DFT results

* Zr(CH3)2Cp adsorbed on Al-terminated D023-ZrAl3(110): rev-vdW-DF2 net charge of the adsorbed species by Bader analysis -0.54 e, work-function difference between the surface with and without the adsorbate, one adsorbate per 1.47 nm² -0.52 eV, maximum harmonic vibrational wavenumber of the adsorbate 3157 cm^-1
* EtSH adsorbed on AlN(10-10), with one NH2 on each top Al and one H on each top N, molecularly adsorbed at 1.08 per nm²: r2SCAN+rVV10 net charge of the adsorbed species by Bader partitioning -0.03 e, vacuum level shift upon adsorption 0.09 eV
* H₂O on the methylcyclopentadienyl-modified Rh(111) slab (initial MeCp surface density 1.9 per nm²), surface cell area 1.57 nm²: rev-vdW-DF2 net charge of the adsorbed species by Bader analysis -0.07 e, work-function difference between the surface with and without the adsorbate 0.18 eV, maximum harmonic vibrational wavenumber of the adsorbate 3695 cm^-1
* C₂H₄ on the clean Ti-terminated TiN(111) surface, molecularly adsorbed at 1.08 per nm²: r2SCAN+rVV10 (remark: the slab's magnetism is unchecked; the slab's magnetism is probably much exaggerated; at best metastable, as a reacted form is lower in r2SCAN+rVV10) net charge of the adsorbed species by Bader partitioning -1.28 e, ΔΦ_ads -0.47 eV, magnitude of the net Hirshfeld spin moment on the adsorbate 0.02 μB
* SiI2N(CH3)2 adsorbed on Si/Ti-terminated Ti5Si3(0001): rev-vdW-DF2 (remark: the program warned about an electronic state; some starts fell apart, so it may be short-lived) net charge of the adsorbed species by Bader analysis -0.83 e, work-function difference between the surface with and without the adsorbate, one adsorbate per 1.44 nm² -0.33 eV, maximum harmonic vibrational wavenumber of the adsorbate 3032 cm^-1
* Rh(CH₂CHCH₂)(CO)₂ adsorbed on Si-terminated RhSi(011) (MnP type, axes b < a < c) carrying 12.6 preadsorbed Si per nm², surface cell area 1.58 nm²: rev-vdW-DF2 (remark: an adsorbed state may be short-lived; the search may have missed a lower arrangement of the layer) net charge of the adsorbed species by Bader analysis -1.03 e, work-function difference between the surface with and without the adsorbate -0.12 eV, maximum harmonic vibrational wavenumber of the adsorbate 3113 cm^-1
* additional B adatom on Mo(321) already carrying 16.2 B atoms/nm², surface cell area 1.11 nm²: rev-vdW-DF2 (remark: the search may have missed a lower arrangement of the layer) net charge of the adsorbed species by Bader analysis -0.14 e, work-function difference between the surface with and without the adsorbate 0.06 eV, maximum harmonic vibrational wavenumber of the adsorbate 891 cm^-1
* atomic H adsorbed on Al-terminated γ-TiAl(110) precovered with 17.5 Al per nm², 1.37 nm² cell: rev-vdW-DF2 net charge of the adsorbed species by Bader analysis -0.81 e, work-function difference between the surface with and without the adsorbate -0.05 eV, maximum harmonic vibrational wavenumber of the adsorbate 969 cm^-1
* TaCp(CO)3 adsorbed on N-terminated ε-TaN(10-11): rev-vdW-DF2 (remark: some starts fell apart, so it may be short-lived) net charge of the adsorbed species by Bader analysis -3.09 e, work-function difference between the surface with and without the adsorbate, one adsorbate per 1.96 nm² -0.03 eV, maximum harmonic vibrational wavenumber of the adsorbate 3163 cm^-1
* atomic H on I-precovered (6.8 nm⁻²) Al-terminated θ-CuAl₂(001), surface cell area 1.46 nm²: rev-vdW-DF2 (remark: the surface itself rearranges) net charge of the adsorbed species by Bader analysis -0.90 e, work-function difference between the surface with and without the adsorbate -0.05 eV, maximum harmonic vibrational wavenumber of the adsorbate 1145 cm^-1
* CH₃-precovered (7.8 nm⁻²), Si-terminated NbSi₂(101̄2) with adsorbed SiH₂Cl, surface cell area 1.53 nm²: rev-vdW-DF2 (remark: the surface itself rearranges; the layer rearranges into a higher form than its reference, and a lower one may exist; may include a further rebuilding of the surface) net charge of the adsorbed species by Bader analysis -0.61 e, work-function difference between the surface with and without the adsorbate 0.22 eV, maximum harmonic vibrational wavenumber of the adsorbate 2097 cm^-1
* BCl3 adsorbed on GaN(0001), with H on three in four of the top Ga atoms, coverage 0.95 per nm², intact: r2SCAN+rVV10 (remark: the slab has an unscreened polarization field; a bond of the surface opens) net charge of the adsorbed species by Bader partitioning 0.03 e, vacuum level shift upon adsorption -0.09 eV
* MoF₅* on Si-terminated tetragonal MoSi₂(112) with F* preadsorbed at 14.5 nm⁻², surface cell area 1.24 nm²: rev-vdW-DF2 (remark: the surface itself rearranges; the layer rearranges into a lower form than its reference; an adsorbed state may be short-lived; it may split as it lands; the layer has a lower arrangement that the search missed; may include a further rebuilding of the surface) net charge of the adsorbed species by Bader analysis -0.35 e, work-function difference between the surface with and without the adsorbate -0.25 eV, maximum harmonic vibrational wavenumber of the adsorbate 708 cm^-1
* Si₃H₈ adsorbed on Si-terminated TaSi₂(101̄2) precovered with 7.9 Cl per nm², surface cell area 1.53 nm²: rev-vdW-DF2 (remark: the surface itself rearranges; the layer rearranges into a lower form than its reference; an adsorbed state may be short-lived; it may split as it lands; may include a further rebuilding of the surface) net charge of the adsorbed species by Bader analysis 0.02 e, work-function difference between the surface with and without the adsorbate -0.03 eV, maximum harmonic vibrational wavenumber of the adsorbate 2163 cm^-1
* Ni-terminated δ-Ni₂Si(100) (axes b < a < c) precovered with 3.8 SiCl per nm² with adsorbed atomic Si, surface cell area 1.05 nm²: rev-vdW-DF2 net charge of the adsorbed species by Bader analysis 0.22 e, work-function difference between the surface with and without the adsorbate -0.03 eV, maximum harmonic vibrational wavenumber of the adsorbate 304 cm^-1
* HCHO adsorbed on Ru(0001) precovered with 1.3 dmpd per nm², 1.59 nm² cell, dmpd: 2,4-dimethylpentadienyl: rev-vdW-DF2 net charge of the adsorbed species by Bader analysis -0.67 e, work-function difference between the surface with and without the adsorbate -0.01 eV, maximum harmonic vibrational wavenumber of the adsorbate 2937 cm^-1
* CO/α-Al₂O₃(0001), hydroxylated (terminal OH: 5.1 nm⁻², bridging OH: 5.1 nm⁻²), molecularly adsorbed at 0.73 per nm²: r2SCAN+rVV10 net charge of the adsorbed species by Bader partitioning 0.00 e, vacuum level shift upon adsorption -0.08 eV
* HCHO adsorbed on Ir(111) precovered with 1.9 (Cp) per nm², 1.61 nm² cell: rev-vdW-DF2 (remark: the layer has a lower arrangement that the search missed) net charge of the adsorbed species by Bader analysis -0.52 e, work-function difference between the surface with and without the adsorbate 0.00 eV, maximum harmonic vibrational wavenumber of the adsorbate 2970 cm^-1
* H_ad on the Al-terminated RuAl(100) slab already bearing 3.7 N(CH₃)₂ adsorbates per nm², surface cell area 1.07 nm²: rev-vdW-DF2 (remark: the layer has a lower arrangement that the search missed) net charge of the adsorbed species by Bader analysis -0.34 e, work-function difference between the surface with and without the adsorbate -0.03 eV, maximum harmonic vibrational wavenumber of the adsorbate 1724 cm^-1
* Zr(NMe2)4 adsorbed on bare GaAs(110), molecularly adsorbed at 0.74 per nm²: r2SCAN+rVV10 net charge of the adsorbed species by Bader partitioning 0.11 e, vacuum level shift upon adsorption -1.35 eV
* CF₄ adsorption on Ge(100)-2×1 with a single H on each atom of every dimer, molecularly adsorbed at 0.78 per nm²: r2SCAN+rVV10 net charge of the adsorbed species by Bader partitioning -0.04 e, vacuum level shift upon adsorption -0.02 eV
* SiCl₂N(CH₃)₂–ScSi(010) adsorption system (scandium/silicon surface termination, Miller indices in the c < a < b setting): rev-vdW-DF2 (remark: some starts fell apart, so it may be short-lived) net charge of the adsorbed species by Bader analysis -1.05 e, work-function difference between the surface with and without the adsorbate, one adsorbate per 1.16 nm² 0.68 eV, maximum harmonic vibrational wavenumber of the adsorbate 3031 cm^-1
* SiMe3(NMe2) adsorbed on Si(100)-(2×1), with one Br on each dimer atom, molecularly adsorbed at 0.85 per nm²: r2SCAN+rVV10 net charge of the adsorbed species by Bader partitioning 0.03 e, vacuum level shift upon adsorption -0.24 eV
* Ni(tmeda)Cl2 adsorbed on Ni/Si-terminated NiSi(111) precovered with 5.2 Cl per nm², 1.54 nm² cell, tmeda: tetramethylethylenediamine: rev-vdW-DF2 (remark: the layer rearranges into a higher form than its reference, and a lower one may exist; the search may have missed a lower arrangement of the layer) net charge of the adsorbed species by Bader analysis -0.28 e, work-function difference between the surface with and without the adsorbate -1.83 eV, maximum harmonic vibrational wavenumber of the adsorbate 3073 cm^-1
* Ir(cyclo[CCHCHCHCH]) adsorbed on Al/Ir-terminated IrAl(110) precovered with 4.9 AlCl per nm², surface cell area 1.02 nm²: rev-vdW-DF2 (remark: the layer rearranges into a higher form than its reference, and a lower one may exist; an adsorbed state may be short-lived) net charge of the adsorbed species by Bader analysis -1.88 e, work-function difference between the surface with and without the adsorbate -0.61 eV, maximum harmonic vibrational wavenumber of the adsorbate 3233 cm^-1
* Hf(NEtMe)4 adsorbed on bare In0.5Ga0.5As(110), molecularly adsorbed at 0.51 per nm²: r2SCAN+rVV10 (remark: the alloy is an ordered stand-in) net charge of the adsorbed species by Bader partitioning 0.09 e, vacuum level shift upon adsorption -0.97 eV
* RuO₄* on CsCl-structured RuSi(110), Ru/Si-terminated, precovered with 12.3 O nm⁻², surface cell area 0.97 nm²: rev-vdW-DF2 (remark: the surface itself rearranges; the layer rearranges into a higher form than its reference, and a lower one may exist; an adsorbed state may be short-lived; the layer has a lower arrangement that the search missed; the search may have missed a lower arrangement of the layer; may include a further rebuilding of the surface) net charge of the adsorbed species by Bader analysis -3.85 e, work-function difference between the surface with and without the adsorbate 0.17 eV, maximum harmonic vibrational wavenumber of the adsorbate 712 cm^-1
* SiH₃SiH₂SiH₂ adsorbed on Si-terminated PtSi(011) (b < a < c) precovered with 15.8 Si nm⁻², surface cell area 1.58 nm²: rev-vdW-DF2 (remark: the surface itself rearranges; the layer rearranges into a lower form than its reference; the search may have missed a lower arrangement of the layer) net charge of the adsorbed species by Bader analysis 0.09 e, work-function difference between the surface with and without the adsorbate 0.03 eV, maximum harmonic vibrational wavenumber of the adsorbate 2157 cm^-1
* atomic Mo adsorbed on Si-terminated Mo₃Si(110) precovered with 14.8 Si per nm², surface cell area 1.35 nm²: rev-vdW-DF2 (remark: the layer has a lower arrangement that the search missed) net charge of the adsorbed species by Bader analysis 0.07 e, work-function difference between the surface with and without the adsorbate -0.17 eV, maximum harmonic vibrational wavenumber of the adsorbate 216 cm^-1
* octafluorocyclobutane adsorbed on bare InP(110), molecularly adsorbed at 0.68 per nm²: r2SCAN+rVV10 net charge of the adsorbed species by Bader partitioning -0.08 e, vacuum level shift upon adsorption -0.16 eV
* CHCHCCHC/CoSi₂(110) with mixed Co/Si termination: rev-vdW-DF2 net charge of the adsorbed species by Bader analysis -2.48 e, work-function difference between the surface with and without the adsorbate, one adsorbate per 1.21 nm² -0.33 eV, maximum harmonic vibrational wavenumber of the adsorbate 3046 cm^-1
* N(SiH3)3 on a clean Cu(100) surface, molecularly adsorbed at 0.99 per nm²: r2SCAN+rVV10 (remark: at best metastable, as a reacted form is lower in r2SCAN+rVV10) net charge of the adsorbed species by Bader partitioning -0.19 e, ΔΦ_ads -0.26 eV